DFT results

Within r²SCAN, C substituting for Si at the Σ5 (210)[001] symmetric tilt grain boundary in diamond-cubic Si (substituting on the most compressed Si site, charge 0, one solute atom per 0.99 nm²) (remark: not checked against measurements) is found to have a segregation energy from a substitutional site in bulk Si (negative if bound) of -0.43 eV.